Calculated properties

Task: estimate the r2SCAN+rVV10 result for GaGe2SbTe6 (P312, no. 149).
Answer: bulk modulus 26 GPa

Q: What does r2SCAN+rVV10 give for CuScS2 (P3m1)?
A: The formation energy is -1.50 eV per atom.

Q: What does r2SCAN, harmonic give for MoTcSi (P-62m)?
A: The lowest optical phonon at Γ (negative if imaginary) by r2SCAN is 35 cm⁻¹, the highest phonon at Γ without the LO shift by r2SCAN is 422 cm⁻¹, the lowest phonon among the waves that double the cell (negative if imaginary) by r2SCAN is -111 cm⁻¹, the most imaginary phonon (negative, or 0 if there is none) by r2SCAN is -111 cm⁻¹ and the top of the phonon spectrum by r2SCAN is 463 cm⁻¹.

Task: estimate the r2SCAN result for Hf3CS2 (P63/mmc, no. 194).
Answer: magnetic moment 0.00 μB per atom

Task: estimate the r2SCAN result for Mo2RuAl4B2 (I-4m2, no. 119).
Answer: volume 12.3 Å³ per atom

Q: What does r2SCAN+D4 give for AgBiGe2Se4 (Cm, no. 8)?
A: The density is 6.74 g/cm³ and the energy above competing phases is 59 meV/atom.

Task: estimate the r2SCAN result for BaNi3P7 (Imm2).
Answer: formation energy -0.33 eV per atom

Task: estimate the PBEsol result for Rb3Zn4As4Br (P4/mmm, no. 123).
Answer: bulk modulus 31 GPa